Calculated properties

Within DFT (r2SCAN), Ca2Ga4IrZn3 (P-4m2) is found to have an interband imaginary permittivity ε″ at 0.5 eV of 60, an interband imaginary permittivity ε″ at 0.75 eV of 41, an interband imaginary permittivity ε″ at 1 eV of 42, an interband imaginary permittivity ε″ at 1.25 eV of 28, an interband imaginary permittivity ε″ at 1.5 eV of 22 and an interband imaginary permittivity ε″ at 2 eV of 14.
Zr6Zn23Si (Fm-3m) was studied in DFT (r2SCAN), where its interband imaginary permittivity ε″ at 0.5 eV equals 70, its interband imaginary permittivity ε″ at 0.75 eV equals 54, its interband imaginary permittivity ε″ at 1 eV equals 47, its interband imaginary permittivity ε″ at 1.25 eV equals 31, its interband imaginary permittivity ε″ at 1.5 eV equals 28 and its interband imaginary permittivity ε″ at 2 eV equals 24.